Computed values

Co2Ni2PdSi10 (Imm2, #44) by PBEsol -> density of states within about 0.4 eV of the Fermi level 0.199 states/eV per atom, energy of mixing from Co2Ni3Si10 and Co2Pd3Si10 in the Immm structure 8.510 meV/atom
ZrTi2PdO (I4/mcm, #140), Cl substituting for O, 1-in-6 replacement by OFR2 -> density of states within about 0.4 eV of the Fermi level 0.838 states/eV per atom
In3Sn5 (Pmmm, #47) by BEEF-vdW -> density of states within about 0.4 eV of the Fermi level 0.508 states/eV per atom
CdSnS2 (P4/mmm, #123), neutral S on the Sn site, calculated in a cell of 32 atoms by r²SCAN+rVV10 -> density of states within about 0.4 eV of the Fermi level 0.204 states/eV per atom
Y2Cr3Al (R-3m) by LDA -> density of states within about 0.4 eV of the Fermi level 1.366 states/eV per atom
ZrNbRuC (P-6m2), Ti substituting for Nb, 1 in 8 by optB88-vdW -> density of states within about 0.4 eV of the Fermi level 0.619 states/eV per atom
Hf2Ga2Al (P4/mbm, #127) by PBEsol -> density of states within about 0.4 eV of the Fermi level 0.443 states/eV per atom
W2Nb2VCr3C6 (Pm, #6) by HSE06 -> density of states within about 0.4 eV of the Fermi level 0.425 states/eV per atom